DFT results

CaLaTi2O6 [R32] | HSE12s+SOC | volume 11.5 Å³ per atom
rhombohedral BaNi₃ [#166], -2% uniaxial strain along [0001] | DFT (LDA) | volume 17.7 Å³ per atom
trigonal LiRuF₆ [#149] | BLYP | largest spin moment on one atom 2.056 μB
tetragonal VAu₃ [#123] | HISS (remark: not the ground state; doubtful) | calculated band gap 0.00 eV
monoclinic ZrGe₃S₂Se₆ [#6] | r2SCAN+D3(BJ) | energy of formation -0.51 eV per atom
tetragonal MgCu₄P₂ [#136], -2.4% biaxial strain in the (001) plane | SevenNet-0 (machine-learned potential) (remark: without LO-TO splitting) | top optical phonon 361 cm⁻¹
orthorhombic Na₃InP₂ [#72] | DFT-r2SCAN (remark: without LO-TO splitting) | top optical phonon 294 cm⁻¹
orthorhombic Mg₃ZnO₄ [#47], +2.4% biaxial strain in the (001) plane | r2SCANh | calculated smallest direct gap 4.988 eV
monoclinic Cd₄SSe₂Te [#8] | Stillinger-Weber (force field) | elastic Debye temperature 247.6 K
Li3PSe4 [I-42m] | DFT-HSE06 | calculated smallest direct gap 2.981 eV
rhombohedral Ga₂Al₃P₅ [#160], at 2 GPa | DFT-HSE06 | calculated band gap 2.15 eV
tetragonal LaAg₄Ga₂ [#139] | DFT-PBEsol | lowest optical phonon at the zone centre (negative if imaginary) 32.69 cm⁻¹ | resistivity from phonons at 300 K (in the basal plane) 32.46 μΩ cm | resistivity from phonons at 300 K (along c) 24.31 μΩ cm | electron-phonon coupling constant λ 0.554 | electrons' mean free path at 300 K 5.541 nm
rhombohedral B₃N₂As [#155] | GFN1-xTB (tight binding) (remark: doubtful: it relaxed to a cell whose proportions differ from the given one's by over 8%; without LO-TO splitting) | top optical phonon 1164 cm⁻¹
monoclinic Cu₂HfSTe₂ [#12] | AM05 | calculated band gap 0.35 eV
rhombohedral Ga₂PSb [#160], +2.4% uniaxial strain along [0001] | DFT-r2SCAN | volume 24.8 Å³ per atom
tetragonal Ag₂AuIn [#123] | DFT-r2SCAN | lowest optical phonon at the zone centre (negative if imaginary) 67.81 cm⁻¹ | resistivity from phonons at 300 K (in the basal plane) 6.358 μΩ cm | resistivity from phonons at 300 K (along c) 7.218 μΩ cm | electron-phonon coupling constant λ 0.411 | electrons' mean free path at 300 K 14.78 nm
CsLi2F3 [I4/mmm] | r2SCAN-L | calculated smallest direct gap 7.999 eV
BaAuBSe3 [C2/m], at 6 GPa | DFT-HSE06 | lattice constant a 11.46 Å | lattice constant b 6.691 Å | lattice constant c 7.891 Å | density 7.105 g/cm³ | mean distance to the nearest neighbour 2.230 Å | mean distance from the Au site to its 5 nearest neighbours 2.772 Å
trigonal CdZn₅S₃Se₃ [#156] | DFT-HSE06 | calculated smallest direct gap 2.309 eV
tetragonal MgNaAgSnS₄ [#82], +1.6% uniaxial strain along [001] | DD-RSH-CAM | calculated smallest direct gap 3.348 eV
MgLa2 [C2/c] | MS2 | calculated band gap 0.00 eV
tetragonal Ti₂VAu [#131] | DFT-PBEsol | elastic constant C33 349.7 GPa | elastic constant C44 82.95 GPa | Poisson's ratio (Hill average) 0.272 | longitudinal speed of sound in a polycrystal 5.611 km/s | transverse speed of sound in a polycrystal 3.140 km/s | elastic Debye temperature 419.8 K
Al4N2PSb [Pm], +1.5% uniaxial strain along [001] | DFT-HSE06 | density of states within about 0.2 eV of the Fermi level 0.097 states/eV per atom
cubic Y₃LuO [#221] | HSEsol | calculated band gap 0.00 eV